Simulation summary

| Compound | Symmetry | Theory | Result |
|---|---|---|---|
| KScS2 | P63/mmc | r2SCAN shifted to the HSE06 gap | refractive index at 589 nm (E ⊥ c) 2.43; index of refraction along c at a wavelength of 589 nm 2.25 |
| Fr2PoBr2Cl4 | I4/mmm | r2SCAN shifted to the HSE06 gap+SOC | refractive index at 589 nm (E ⊥ c) 2.12; index of refraction along c at a wavelength of 589 nm 2.38 |
| Rb4OICl | Cmcm | r2SCAN+rVV10 shifted to the HSE06 gap | refractive index for 589 nm light polarised parallel to the a-axis 1.66; refractive index n_b at 589 nm 1.72; index of refraction along c at a wavelength of 589 nm 1.66 |
| C6H7BrN2O3Pb | P21/c | r2SCAN+rVV10 shifted to the HSE06 gap | 589 nm refractive index along an indicatrix axis inclined at 3° to a 1.80; refractive index n for 589 nm light polarised almost normal to the a–b plane 1.92; refractive index n_b at 589 nm 1.96 |